[HSE06-D3(BJ)//r2SCAN+rVV10] α-cristobalite SiO2(101) with 4.9 single silanols per nm², reaction O-H* + GeCl4 + MeNH2 → O-GeCl3* + MeNH2·HCl (first ligand exchange), 1.63 nm² cell (remark: not checked against measurements): E_co-ads (both molecules, before reaction), negative if bound = -1.43 eV, reaction energy after byproduct desorption, relative to the separated reactants = -0.56 eV, overall reaction energy at the most favourable site found (isolated reactants → isolated products) = -0.66 eV, relative energy of the adsorbed product state before desorption (separated reactants = 0) = -1.95 eV, energy cost of releasing the product molecule from the surface into the gas phase = 1.39 eV
[rev-vdW-DF2//r2SCAN+rVV10] amorphous Si3N4 surface terminated with 4.3 NH2 and 4.3 NH per nm², etch step (*N)2Si(OH)2 + H2O(g) + H2O(g) → (*N)Si(OH)3 + *NH + H2O(g) (H2O breaking the Si-N back bond, with a second H2O as the proton's relay; once the site has reacted with 1 H2O), 1.16 nm² slab cell, reaction at the Si with starting bonds of 1.65 and 1.66 Å to O and 1.74 and 1.74 Å to N, of which the 1.74 Å one is cleaved (remark: not checked against measurements; one patch of a glass that a learned potential made; one site of one small amorphous model; the surface is metastable, as it has a lower form): simultaneous adsorption energy of both reactant molecules (below zero when bound) = -1.11 eV, ΔE_rxn (separated reactants → separated products, best site found) = -1.32 eV
[r2SCAN+rVV10] hydroxylated bixbyite Y2O3(111), with 3.1 bridging OH per nm², etch step *Y + *OH + HCl(g) + H2O(g) → *Y-Cl + H2O(g) + H2O(g) (HCl turning OH into H2O, with H2O as the proton's relay), simulation cell with a 1.94 nm² cross-section parallel to the surface (remark: not checked against measurements): joint adsorption energy of both molecules prior to reaction, with negative values for bound states = -1.09 eV, reaction energy ΔE = E(separated products) − E(separated reactants) = -1.10 eV, reaction energy with products still adsorbed, relative to the separated reactants = -2.82 eV, E_des of both gaseous products = 1.72 eV
[rev-vdW-DF2//r2SCAN+rVV10] fluorinated monoclinic ZrO2(001), with 7.5 bridging F per nm², etch step *ZrF2 + *O + HF(g) + HF(g) → *ZrF2-F + *O-H + HF(g) (HF splitting its H-F bond over ZrF2 and O, with a second HF as the proton's relay), computational cell spanning 1.07 nm² in the surface plane (remark: not checked against measurements): simultaneous adsorption energy of both reactant molecules (below zero when bound) = -1.37 eV, reaction energy ΔE_r (free reactants → free products) = -1.33 eV, relative energy of the adsorbed product state (separated reactants = 0) = -1.89 eV, energy required to desorb the volatile reaction product = 0.56 eV